{"compound": "N dangling bond (backed by two Si) with added H near the interface of SiO2 on Si3N4 (model 2)", "system": "a-Si3N4 side of interface 2, d = 1.2 Å", "method": "DFT-r2SCAN", "remark": "one site in one model; a lower structure may be missing; not checked against measurements", "dissociation energy for release of a free H atom, defect charge q = +1 in both initial and final states [eV]": 3.35, "dissociation energy for release of a free H atom, defect charge q = 0 in both initial and final states [eV]": 4.95, "binding energy E_b referenced to an isolated H atom, positive for a bound state, for the Fermi level at the valence band maximum of amorphous Si3N4 [eV]": 4.95, "binding energy of H relative to a free H atom (positive if bound), Fermi level at midgap of amorphous Si3N4 [eV]": 4.18, "dissociation energy for release of a free H atom, E_F = E_CBM of a-Si3N4 [eV]": 2.41}
{"compound": "w-AlN:(Be,O) with Be substituting 2.08% of cations and O substituting 2.08% of anions", "system": "zero stress, one Al47BeN47O special quasirandom structure (SQS), single-domain", "method": "r2SCAN+rVV10", "clamped-ion term e33^(0) [C/m2]": -0.43, "ion-relaxation contribution to e33 [C/m2]": 1.95, "elastic stiffness coefficient C33, clamped-ion contribution [GPa]": 473}
{"compound": "amorphous In-Ga-Zn oxide (In:Ga:Zn = 1:4:1)", "system": "O atom (bonded to 3 Ga; 2.13 Å from the defect) at an O vacancy (charge 0; the missing O was bonded to 3 Ga; nearest metals Ga at 1.4 Å, Ga at 1.6 Å, Ga at 2.1 Å, Ga at 2.8 Å and Ga at 3.4 Å)", "method": "LAK on r2SCAN geometries", "remark": "such values missed their lab check; a learned potential made the glass", "¹⁷O QCC (C_Q) [MHz]": 5.62}
{"compound": "adsorbate-free Cu (111) facet", "system": "N atom (in C3H11AlN; bonded to 3 C and Al) of reacted AlH3(NMe3) (split into C3H11AlN (on Cu) and H (on Cu)), adsorption density 1.14 nm⁻²", "method": "r2SCAN ΔSCF on r2SCAN+rVV10 geometries", "remark": "its lab check passed, but had no case like this; other products may be lower; the hole is probably overscreened in this small cell", "E_B(N 1s) (E_F = 0, calibrated to one experimental line) [eV]": 401.40}
{"compound": "W", "space_group": "Im-3m, no. 229", "system": "step along [1-11] on the (110) surface, vicinal model: unreconstructed (4 3 -1), single-height steps, terrace width = 9.0 Å", "method": "r2SCAN+rVV10 on rescaled PBEsol geometries", "remark": "such dipoles came out smaller than the few measured ones", "step-induced dipole moment μ per edge repeat (μ > 0 lowers the work function) [D]": 0.200}
{"compound": "low-density amorphous InGaZnO4 (4.75 g/cm³)", "system": "In atom (bonded to 5 O; 3.65 Å from the defect) at an O vacancy holding one H (charge -1; as H on metal; the missing O was bonded to 2 In and 1 Zn; nearest metals In at 1.4 Å, In at 2.4 Å, Zn at 2.6 Å, Ga at 3.1 Å and In at 3.7 Å)", "method": "DFT-r2SCAN", "remark": "not checked against measurements; a learned potential made the glass; metals trap two of the electrons, and in HSE06 such forms are almost never as stable as charge +1; without the cell's charged background, about 0.2 eV higher per unit of positive charge; with the core hole its sign may differ", "In 1s binding energy shift in the initial-state approximation, relative to the In mean in the pristine film [eV]": 0.10, "initial-state In 1s core-level shift (CLS) from the same atom's binding energy in the pristine structure [eV]": -0.06}
{"compound": "splitting of CHCHCCHCHCHC* into co-products CCHCHCHC* and C2H2* on the (111) face of rhodium", "method": "rev-vdW-DF2", "d(C–C) at the saddle point for the bond being cleaved [Å]": 1.94, "modulus of the imaginary harmonic frequency of the transition structure on a rigid slab [cm⁻¹]": 534, "Bader charge on the adsorbate in the transition state (net) [e]": -0.76, "zero-point energy correction to the forward activation energy [eV]": -0.08}
{"compound": "polar orthorhombic (Pca21) Hf0.5Zr0.5O2 with Y on 6.25% of the cation sites and compensating vacancies on 1.56% of the O sites", "system": "lattice-matched to the polar phase's (001) plane under -2% biaxial strain, own minimum-energy orientation, cation disorder from a single Hf15Zr15Y2O63 SQS", "method": "r2SCAN+rVV10", "Bader charge of Y (average) [e]": 2.24, "Bader charge of Hf (average) [e]": 2.73, "Bader charge of Zr (average) [e]": 2.68, "Bader charge of O (average) [e]": -1.36}